Calculations on Fr$_2$Li$_2$P$_2$S$_6$ (C2/m) with r²SCAN+rVV10 yield an average partial charge on francium by Bader partitioning of 0.84 e, an average partial charge on lithium by Bader partitioning of 0.88 e, an average partial charge on phosphorus by Bader partitioning of 1.30 e and an average partial charge on sulfur by Bader partitioning of -1.01 e.
With r²SCAN+rVV10, we obtain for CsHfS3 (C2/c) an average partial charge on cesium by Bader partitioning of 0.82 e, an average partial charge on hafnium by Bader partitioning of 2.23 e and an average partial charge on sulfur by Bader partitioning of -1.02 e.
With DFT-r2SCAN, we obtain for Sr2CuGa3Al4 (P-4m2) an average partial charge on strontium by Bader partitioning of 1.33 e, an average partial charge on copper by Bader partitioning of -1.08 e, an average partial charge on gallium by Bader partitioning of -1.76 e and an average partial charge on aluminum by Bader partitioning of 0.93 e.
Calculations on TaNb$_{12}$Al$_3$ (Pmmm) with DFT-r2SCAN yield an average partial charge on tantalum by Bader partitioning of -0.44 e, an average partial charge on niobium by Bader partitioning of 0.11 e and an average partial charge on aluminum by Bader partitioning of -0.30 e.
Calculations on Nb2NiS4 (C2/m) with DFT-r2SCAN yield an average partial charge on nickel by Bader partitioning of 0.75 e, an average partial charge on niobium by Bader partitioning of 1.57 e and an average partial charge on sulfur by Bader partitioning of -0.97 e.
Calculations on Mg4Zr3 (I4/mmm) with DFT-r2SCAN yield an average partial charge on magnesium by Bader partitioning of 0.70 e and an average partial charge on zirconium by Bader partitioning of -0.90 e.
Calculations on Pt14CuGe (Cmmm) with DFT-r2SCAN yield an average partial charge on platinum by Bader partitioning of -0.09 e, an average partial charge on copper by Bader partitioning of 0.44 e and an average partial charge on germanium by Bader partitioning of 0.77 e.
With r²SCAN+rVV10, we obtain for CsAlS$_3$ (Cc) an average partial charge on cesium by Bader partitioning of 0.84 e, an average partial charge on aluminum by Bader partitioning of 2.34 e and an average partial charge on sulfur by Bader partitioning of -1.06 e.
Calculations on Sc$_3$RuZn$_2$ (Cmmm) with DFT-r2SCAN yield an average partial charge on scandium by Bader partitioning of 1.48 e, an average partial charge on ruthenium by Bader partitioning of -2.01 e and an average partial charge on zinc by Bader partitioning of -1.21 e.
Calculations on YNi$_2$Sn$_2$ (P4/nmm) with DFT-r2SCAN yield an average partial charge on yttrium by Bader partitioning of 1.73 e, an average partial charge on nickel by Bader partitioning of -0.68 e and an average partial charge on tin by Bader partitioning of -0.19 e.
Calculations on Pd$_5$Si (Cm) with DFT-r2SCAN yield an average partial charge on palladium by Bader partitioning of -0.21 e and an average partial charge on silicon by Bader partitioning of 1.04 e.
Calculations on MnRh$_4$Sn$_2$ (R$\bar{3}$m) with DFT-r2SCAN yield an average partial charge on manganese by Bader partitioning of 0.88 e, an average partial charge on rhodium by Bader partitioning of -0.59 e and an average partial charge on tin by Bader partitioning of 0.73 e.